First-principles data

trigonal NbSi5C6 in P3m1, +1.6% biaxial strain in the (0001) plane, other dimensions held by r2SCAN meta-GGA => calculated band gap 0.00 eV
rhombohedral Sn2ZnMgO6 in R3 by HSE03 => calculated band gap 3.32 eV